First-principles data

We ran r2SCAN+rVV10 on MnAl₂Te₄ in Fd3̄m, no. 227 and found that its volume per atom is 28 A^3/atom.